Computed values

Within PBEsol, MgPd$_3$Cu$_2$ (#164) is found to have a mean atomic volume of 14 Å³/atom.
Au6Ag5Sn (C2/m) was studied in PBEsol, where its mean atomic volume equals 17 Å³/atom.
CsSrSb (#129) was studied in HSE06, where its mean atomic volume equals 48 Å³/atom.
Within PBEsol, ZnCd$_4$S$_3$Se$_2$ (#71) is found to have a mean atomic volume of 20 Å³/atom.
Co$_4$Pd (#164) was studied in MEAM (force field), where its mean atomic volume equals 12 Å³/atom.
Within r²SCAN+SOC, Ca$_3$Pd$_2$Ag (#123) is found to have a mean atomic volume of 23 Å³/atom.
Ti$_6$ZnSn (#123) was studied in PBEsol, where its mean atomic volume equals 16 Å³/atom.
Pd$_2$Ag$_7$ (#162) was studied in r2SCAN, where its mean atomic volume equals 17 Å³/atom.
Ta$_2$Mo$_3$ (#166) was studied in r²SCAN+SOC, where its mean atomic volume equals 16 Å³/atom.
Within HSE06, HfZrWIr (#216) is found to have a mean atomic volume of 18 Å³/atom.
RuPdAs (#216) was studied in MS-B86bl, where its mean atomic volume equals 16 Å³/atom.
Within AM05, Hg6SeSTe4 (Cm) is found to have a mean atomic volume of 33 Å³/atom.
Ca$_2$Zn$_{11}$CuGe$_4$ (#139) was studied in PBEsol, where its mean atomic volume equals 16 Å³/atom.
ZrHf$_2$Ta$_2$Co (#119) was studied in r2SCAN (remark: doubtful), where its mean atomic volume equals 19 Å³/atom.
MgSc$_5$N$_6$ (#12) was studied in PET-OMAD-S (machine-learned potential), where its mean atomic volume equals 11 Å³/atom.
Within r2SCAN, Pd$_2$NiSiGe$_3$ (#8) is found to have a mean atomic volume of 16 Å³/atom.